First-principles data

## GaZnIO$_6$ in P4$_2$nm, No. 102, (110) face, against: GaN
band alignment in DD-RSH-CAM (as a correction to r²SCAN+rVV10) results
electron injection barrier from GaN (DD-RSH-CAM): -3.70 eV
DD-RSH-CAM E$_v$(GaN) − E$_v$: 4.00 eV
minimum carrier injection barrier from GaN (DD-RSH-CAM): -3.70 eV

## intermetallic Y$_2$Pt$_3$Ga$_3$ in Im$\bar{3}$m, No. 229
r2SCAN results
density: 10.18 g/cc
energy relative to competing phases: 161 meV/atom
crystal binding energy relative to isolated atoms: 5.18 eV/atom
DOS at E$_F$: 0.41 per eV per atom

## Ti3C2Bi in P63/mmc
r²SCAN+rVV10 results
magnetic moment: 0.00 μB per atom

## KHgF$_3$ (potassium mercury fluoride) in R3c, No. 161
r2SCAN results
E$_{form}$: -2.16 eV/atom

## TaIr5Zn2 in I4/mmm
PBEsol results
magnetic moment: 0.00 μB per atom

## SrAg₂SiTe₄ in #121
r2SCAN results
E$_{form}$: -0.57 eV/atom

## intermetallic Ti$_2$MnCo$_3$ in R$\bar{3}$m, No. 166
r2SCAN results
E$_{form}$: -0.25 eV/atom

## AgIn15Mo8O48 in Cm
r²SCANh results
magnetic moment: 0.00 μB per atom

## Ni$_2$O$_3$ (nickel oxide) in R$\bar{3}$, No. 148
r²SCANh results
calculated E$_g$: 1.85 eV

## β-In$_2$S$_3$
r2SCAN results
density: 4.50 g/cc
energy relative to competing phases: -36 meV/atom
crystal binding energy relative to isolated atoms: 3.50 eV/atom
measured: density 4.61 g/cm³ (β), cohesive energy 3.45 eV per atom (heats of formation)

## Sr$_2$GaCrO$_6$ (strontium gallium chromium oxide) in Fm$\bar{3}$m, No. 225
r²SCAN+U results
shear modulus μ: 80 GPa
Young's modulus: 208 GPa

## Zr$_7$WN$_8$ (zirconium tungsten nitride) in Fm$\bar{3}$m, No. 225
r2SCAN results
density: 8.24 g/cc
crystal binding energy relative to isolated atoms: 7.06 eV/atom
DOS at E$_F$: 0.369 per eV per atom

## intermetallic CaPt$_2$In$_7$ in I4/mmm, No. 139, (001) face
r2SCAN results
specific surface energy: 0.64 J m-2

## Sc3Zr2TiC4 in C2/m
a learned potential, on a structure that the potential relaxed and DFT didn't results
mean atomic volume of the structure optimised with a machine-learned potential and not with DFT: 14.84 Å3/atom
MLIP formation energy (MLIP-relaxed structure, no DFT relaxation): -0.715 eV/atom
machine-learned force field energy above the hull of competing phases (MLFF-optimised geometry, not optimised by DFT): 73 meV/atom

## Pt$_2$PdSi (platinum palladium silicide) in Pnma, No. 62, (110) face
r2SCAN results
specific surface energy: 1.60 J m-2

## intermetallic TiW$_7$ in P4/mmm, No. 123, (113) face
r2SCAN results
WF: 4.42 eV

## Cs$_4$SrHgF$_8$ (cesium strontium mercury fluoride) in P4/mbm, No. 127
r2SCAN results
volume: 23.1 Å3/atom

## In$_4$S$_3$Cl$_3$ in P$\bar{3}$1m, No. 162
r²SCAN+rVV10 results
E$_{form}$: -0.99 eV/atom

## CaOs$_2$Ge$_2$ (calcium osmium germanide) in I4/mmm, No. 139
PBEsol results
density: 10.57 g/cc
energy relative to competing phases: 94 meV/atom
DOS at E$_F$: 0.60 per eV per atom

## intermetallic Sr$_2$HgBi in P4/mmm, No. 123
r²SCAN+rVV10 results
mean E$_{vac}$ for a set of vacancies: 1.05 eV

## PtSnGe (platinum tin germanide) in F$\bar{4}$3m, No. 216, temperature: 1200
PET-MAD, by classical dynamics results
mean α$_L$ (300–1200 K) from uMLIP molecular dynamics: 15.4 ×10⁻⁶ K⁻¹

## DyMoO4Br in P-1, (100) surface
r²SCAN+rVV10 results
remark: 4f levels left out
electron affinity (semilocal DFT): 5.29 eV
ionisation potential from a semi-local functional: 7.34 eV

## Sr$_4$Li$_4$Sb$_3$As in P6$_3$/mmc, No. 194
r2SCAN results
bulk elastic modulus: 37 GPa

## CsNaIn$_2$F$_6$ (cesium sodium indium fluoride) in Pc, No. 7
r2SCAN results
magnetic moment: 0.00 μB per atom

## ThBaSbS in P4/nmm, No. 129
LDA results
density: 7.16 g/cc
energy relative to competing phases: 33 meV/atom
DOS at E$_F$: 0.44 per eV per atom

## Ba$_2$RhH$_6$ (barium rhodium hydride) in Fm$\bar{3}$m, No. 225
r2SCAN results
magnetic moment: 0.00 μB per atom

## CaGeWO6 in Pna21
r2SCAN results
E$_{form}$: -2.46 eV/atom

## In31CmO48 in R-3
r2SCAN results
shear modulus μ: 63 GPa
Young's modulus: 168 GPa

## LaAc$_2$GaN$_3$ (lanthanum actinium gallium nitride) in P2$_1$, No. 4
PBEsol results
magnetic moment: 0.00 μB per atom

## La$_2$NiCl$_4$ (lanthanum nickel chloride) in P2$_1$/m, No. 11
r²SCAN+rVV10 results
E$_{form}$: -2.10 eV/atom

## intermetallic CuAu$_2$Zn in Fm$\bar{3}$m, No. 225
r2SCAN results
E$_{form}$: -0.15 eV/atom

## MnK$_6$Sb$_5$S$_{12}$ in C2, No. 5
HSE06 results
calculated E$_g$: 1.02 eV